Computed values

lithium iron phosphide (LiFeP) (P4/nmm, No. 129), (100) surface, thickness t = 9.1 Å by DFT-PBEsol (remark: doubtful) → surface energy 1.85 J/m²
θ-TaN (P-6m2), (11-20) surface, 4.4 Å film by DFT-PBEsol → surface energy 3.54 J/m²